optPBE-vdW predicts that a neutral Cu vacancy in Zr2Pd2Cu2GaAl in P-4m2 (32-atom cell) has a DOS within ~0.4 eV of E_F of 0.472 states/eV per atom.

r2SCAN+SOC predicts that Sr6In2NF in No. 225 (remark: doubtful) has a DOS within ~0.4 eV of E_F of 0.611 states/eV per atom.

r2SCAN meta-GGA gives a cobalt-for-copper substitution in LaCuZnGa2 in No. 119 (1 in every 5 substituted) a DOS within ~0.4 eV of E_F of 0.428 states/eV per atom, a degree of spin polarisation around E_F of -3.74 %, a net spin magnetic moment per cell of 1.635 Bohr magnetons and a highest spin moment of any atom of 1.792 Bohr magnetons.

r2SCAN meta-GGA gives HfZrIr4 in No. 216 a DOS within ~0.4 eV of E_F of 0.910 states/eV per atom, a Voigt–Reuss–Hill shear modulus of 135.6 GPa, a Young's modulus E in the Hill approximation of 348.5 GPa, an elastic stiffness c11 of 414.7 GPa, an elastic stiffness c12 of 198.4 GPa and an elastic stiffness c44 of 157.7 GPa.